Simulation summary

| formula | symmetry | functional | calculated fundamental gap at the DD-RSH-CAM level [eV] |
|---|---|---|---|
| Y2Hf2O5Se2 | #139 | DD-RSH-CAM | 3.56 |